Simulation summary

crystal, system, method, remark, "E_def,surf [eV]", molecular deformation energy on adsorption [eV], ΔE_int of the deformed adsorbate and slab [eV], E_c^nl contribution to E_ads [eV], ΔZPE_ads [eV], maximum harmonic frequency of the adsorbate [cm⁻¹]
RuO4 adsorbed on α-cristobalite SiO2(101) with 2.4 OSiMe3 and 2.4 OH per nm², "coverage 0.61 per nm², intact", r²SCAN+rVV10, "one of several forms of this termination; at best metastable, as a reacted form is lower in r2SCAN+rVV10", 0.07, 0.01, -0.69, -0.38, 0.02, 981